Simulation summary

## strontium copper indium selenide (SrCuInSe3) (P21/m), (010) surface plane, 8.1 Å film
HISS+SOC results
ionization potential: 6.02 eV

## strontium silver arsenide (SrAg6As2) (P4/mmm), substitutional indium on the silver site (site 1 of 3), 1 in 24
WC results
DOS within ~0.4 eV of EF: 0.330 states/eV per atom

## niobium boride (Nb3B4) (C2/m), substitutional tantalum on the niobium site (7-fold site), 1 in 15
r2SCAN+SOC results
DOS within ~0.4 eV of EF: 0.285 states/eV per atom

## Cd2Hg2ZnTe5 (I-4m2), (100) surface, 9.1 Å film
PBEsol results
electron affinity: 4.11 eV